Simulation summary

| compound | space group | case | theory | result |
|---|---|---|---|---|
| monoclinic ZnMoO₄ (zinc molybdate) | C2/c, #15 | isolated sheet, 1L | rVV10 | ionization potential 7.71 eV |
| tetragonal GdTe₂ (gadolinium ditelluride) | P4/nmm, #129 | (100) surface, slab thickness = 4.4 Å | DFT (PBEsol) | surface energy 0.54 J/m2 |